Within rev-vdW-DF2, atomic Cl adsorbed on bare Rh(111) (coverage 1.01 per nm²) is found to have a min. d(Cl–Rh), adsorbate Cl to surface Rh of 2.42 angstrom.